1. HF-induced Si-Si cleavage of the SiGe model cluster SiH(GeH3)(SiH3)-SiH3 in water, plus 3 explicit H2O, etchant conc. 1 M, proceeding associatively: ωB97M-V/C-PCM//B3LYP-D4 (remark: this method missed its lab check) free energy of the pre-reaction complex with respect to the isolated reactants at 25 °C 43.5 kJ/mol, free energy of the adduct intermediate relative to the isolated reactants at 25 °C 97.4 kJ/mol, ΔG(TS2) vs. separated reactants (Si-Si breaks, H transfer, 25 °C) 130.5 kJ/mol, G(product complex) − G(separated reactants) at 25 °C -36.9 kJ/mol
2. yttrium aluminum garnet (Al5O12Y3), yttrium-site zirconium: HSE06 hybrid DFT (remark: this method missed its lab check) highest stable charge state 1 e
3. non-crystalline In–Ga–Zn oxide with [In]:[Ga]:[Zn] = 2:3:1, O atom (bonded to 2 In and 2 Ga; to 1 In, 1 Ga and 1 Zn without the defect; 2.94 Å from the defect) at an O vacancy holding one H (charge -1; as H on metal; the missing O was bonded to 2 In, 1 Ga and 1 Zn; nearest metals In at 1.5 Å, In at 1.8 Å, In at 2.6 Å, In at 2.8 Å and Ga at 3.4 Å): LAK on r²SCAN geometries (remark: such values missed their lab check; a learned potential made the glass; metals trap two of the electrons, and in HSE06 such forms are almost never as stable as charge +1) NQCC C_Q for ¹⁷O 3.43 MHz
4. CH3CH(CH3)O adsorbed on W(110): RPBE//rev-vdW-DF2 (remark: the same calculation in rev-vdW-DF2 missed its lab check) formation energy relative to CH4(g), H2O(g) and H2(g) 1.77 eV